DFT results

crystal, symmetry, functional, result
Ca3NP, Pm-3m, DFT-PBE, Voigt–Reuss–Hill shear modulus 53.77 GPa; E_Hill 125.6 GPa; elastic tensor component C11 147.0 GPa; elastic tensor component C12 21.00 GPa; elastic tensor component C44 48.36 GPa; Voigt-Reuss-Hill Poisson ratio ν_VRH 0.168
Hg4SeS3, Pmm2, Stillinger-Weber (force field), Voigt–Reuss–Hill shear modulus 22.70 GPa; E_Hill 60.88 GPa; maximum zone-centre phonon frequency ω_max of the modelled cell 345.4 cm-1; Voigt-Reuss-Hill Poisson ratio ν_VRH 0.341; polycrystalline P-wave velocity 3.461 km/s; polycrystalline transverse sound velocity 1.700 km/s